Simulation summary

scheelite-type RbTcO4 was studied in DD-r²SCANH with spin-orbit coupling, where its excess of the least direct gap over the band gap by DD-r2SCANH equals 0.00 eV. Within DD-r²SCANH with spin-orbit coupling, rhombohedral CsGeBr3 in R3m is found to have an excess of the least direct gap over the band gap by DD-r2SCANH of 0.00 eV.